At the r2SCAN+U level, SrV(AsO4)2 (C2/m) shows an electron effective mass of 8.30 electron masses.
According to r2SCAN+U+rVV10, V2O2BrCl (Pmm2) has an electron effective mass of 4.60 electron masses.